Simulation summary

We ran r2SCAN meta-GGA on AlGa3Mg4Sr2 [#115] and found that its atomic volume is 24 Å3/atom. We ran r2SCAN meta-GGA on In3AuPd4Ba2 [#115] and found that its hyperbolic spectral bandwidth Δ(ħω) is 0.00 eV and its average interband contribution to Im(ε) in the 800–2500 nm range is 33. We ran r2SCAN+rVV10 on PuHo2Cs2Se6 [#12] (remark: 4f levels left out) and found that its energy above hull (E_hull) is 19 meV/atom, its density ρ is 5.82 g/cc and its net magnetisation without the 4f contribution is 0.00 μB per formula unit. When KAsH [#12] is calculated with r2SCAN meta-GGA, the average QTAIM atomic volume of K is 22.4 Å³, the average QTAIM atomic volume of As is 37.3 Å³ and the average QTAIM atomic volume of H is 10.3 Å³.